- C10H10Au2Cl2N2Se2 (space group P-1): B1WC theoretical min. direct gap 3.055 eV
- MgSc2Te4 (space group Ama2, #40): DFT-HSE06 theoretical min. direct gap 2.256 eV
- AlGaSb2O8 (space group Cm): DFT (LDA) theoretical min. direct gap 2.049 eV
- C18H14O2Se2 (space group P-1, #2), +0.75% biaxial strain parallel to (010): evGW0@r2SCAN theoretical min. direct gap 2.494 eV
- Cu2CdSiS4 (space group Pmn21), -0.75% biaxial strain in the (010) plane: DFT-HSE06 theoretical min. direct gap 2.424 eV, strain energy 0.802 meV atom⁻¹, average in-plane stress (σ_xx + σ_yy)/2 (tensile > 0) -1.005 GPa [experiment: unstrained Cu2CdSiS4 (orthorhombic, Pmn21): band gap 2.45 eV]
- K2CeCu2S4 (space group C2/m, #12): SG4 theoretical min. direct gap 0.460 eV
- Cu4Al2InBS8 (space group C2, #5), -0.5% biaxial strain parallel to (001): TM theoretical min. direct gap 1.502 eV
- RbIn2TlSe4 (space group P-6m2, #187): HSE12s theoretical min. direct gap 1.743 eV, hole effective mass (harmonic mean over directions) 0.754 m_e
- C2H12Tl2N2 (space group P21/c, #14): HSE06+D3(BJ) theoretical min. direct gap 4.655 eV
- CsNbI5Cl (space group P1, #1), same cell size and shape as RbNbI5Cl: DFT-HSE06 theoretical min. direct gap 1.339 eV
- BeMg2SeTe2 (space group Imm2, #44), +2.4% biaxial strain parallel to (010): HSEsol theoretical min. direct gap 2.591 eV, median photon energy of the optical transitions 5.982 eV
- cadmium hexafluorozirconate (space group P-31c, #163), -1% biaxial strain parallel to (0001): WC theoretical min. direct gap 6.000 eV